First-principles data

According to DFT (PBEsol), Sr4RhAg3 in R-3m has a K_0 of 38 GPa.
At the vdW-DF-cx level, rhombohedral LaAuSTe in R-3m, No. 166 shows a DOS within ~0.2 eV of E_F of 0.024 states/eV per atom.
At the hybrid DFT (HSE06) level, monoclinic K2AuGaF6 in C2/m, No. 12 (remark: doubtful) shows a m_h* (harmonic average over directions) of 8.709 m_0.
According to PET-MAD-S 1.6 (machine-learned potential), Cu4SnPbS4Se2 in Cm has a polycrystalline shear modulus in the Voigt-Reuss-Hill approximation of 18.99 GPa, a VRH Young's modulus of 51.83 GPa, a Poisson's ratio ν_H in the Hill approximation of 0.365, a longitudinal sound velocity v_l (polycrystalline) of 4.006 km/s, a transverse acoustic velocity v_T in polycrystalline form of 1.848 km/s and a Debye temperature from elastic constants of 222.7 K.